Calculations on rhombohedral BaPb(BO3)2 (R-3) with DD-r2SCANH with spin-orbit coupling yield a DD-r²SCANH direct–fundamental gap difference E_g,dir − E_g of 0.57 eV. Calculations on tetragonal Ti3O4 (I4/mmm) with DFT (r2SCAN) yield an E_f of -3.02 eV/atom. With DFT (r2SCAN), we obtain for orthorhombic DyNiAl2 (Cmcm) (remark: 4f moments left out) a net magnetization of 0.00 μB/atom. With DFT (r2SCAN), we obtain for Cu2InAlSeS3 (P1) a minimum site-exchange energy of two unlike atoms of 0.05 eV. Calculations on tetragonal YGa15Al16As32(211) surface (I-42m) with DFT (r2SCAN) yield a surface energy per unit area of 0.93 J/m². With hybrid DFT (HSE06), we obtain for HgCd7Te8 (F-43m) a computed electronic band gap of 1.27 eV. As measured, Pb2CdTeO6 (monoclinic) has a density of 8.932 g/cm³ (calculated from X-ray cell). With hybrid DFT (HSE06), we obtain for monoclinic Pb2CdTeO6 (C2/c) a computed minimum direct band gap of 3.82 eV, a computed band-gap energy (incl. SOC) of 3.25 eV, a ρ_calc of 8.80 g/cc and a signed distance to the hull of all other phases (positive above) of 20 meV/atom. Calculations on orthorhombic TiNbSi (Fmmm) with DFT (r2SCAN) yield an average vacancy-set energy of 2.91 eV. Calculations on orthorhombic Ba3Cu11 (Immm) with r2SCAN+rVV10 yield an incompressibility of 62 GPa. With DFT (r2SCAN), we obtain for the (001) surface of Cs2Mg3SnP4 (Ibam) (remark: may be polar) a surface energy per unit area of 0.78 J/m². With DFT (r2SCAN), we obtain for tetragonal Ag2InGaS4 (I-42m) an E_f of -0.59 eV/atom. With DFT (r2SCAN), we obtain for orthorhombic La2Sc2O5(010) surface (Imma) (remark: on the ScO side of (010), next to Sc) a r2SCAN CH4* dissociation barrier of 0.75 eV, a r2SCAN activation energy for CH4 dissociation from the gas phase of 0.531 eV, a DFT-r2SCAN energy of side-by-side CH4 dissociation products of -1.26 eV and a r²SCAN transition state energy for dissociative chemisorption of CH4 of 0.53 eV.